Calculations on the complex formed by an O vacancy and an Y-for-Hf substitution in ferroelectric orthorhombic hafnium(IV) oxide (charge +2, spin 1/2, on the O site with 3 Hf at a mean 2.10 Å, about C1 symmetry, nucleus: Hf with 7 O at 2.01 to 2.25 Å, 3.09 Å from the atom with the most spin) with DD-PBE0 on HSE06 geometries (remark: the electron may be partly the host's own; the isotropic part lacks core polarization) yield an isotropic hyperfine coupling constant of ¹⁷⁷Hf of -6.29 MHz and an axial part (A∥ − A_iso)/2 of the ¹⁷⁷Hf hyperfine tensor of -0.17 MHz.